DFT results

r²SCAN predicts that Ba2ScRuO6 [Fm-3m] (at 600 K) has a third-order anharmonic force in classically sampled thermal configurations as a percent of the harmonic force of 22, a 100 × τ_4ph⁻¹/τ_total⁻¹ for heat-carrying modes of 10 and a coherence contribution to lattice thermal conductivity in percent of 9.
r²SCAN predicts that praseodymium oxyselenide [P-3m1, trigonal] (at 600 kelvin) has a third-order anharmonic force in classically sampled thermal configurations as a percent of the harmonic force of 21, a 100 × τ_4ph⁻¹/τ_total⁻¹ for heat-carrying modes of 10 and a coherence contribution to lattice thermal conductivity in percent of 3.